DFT results

With DFT-r2SCAN, we obtain for In2Al4P5Sb [P3m1] a V/N of 24 Å^3/atom. With r2SCAN-L, we obtain for MgHgS2 [I-42d] a V/N of 24 Å^3/atom.